DFT results

cubic F6GeNaTl [No. 216], (110) facet, slab thickness = 8.8 Å; DFT (LDA); EA: 2.82 eV
ScTiN2 [P4/mmm], Pb substituting for Sc, 1 in 8; optB88-vdW (remark: doubtful: it includes the strain energy of another functional's geometry); substitutional energy: 9.45 eV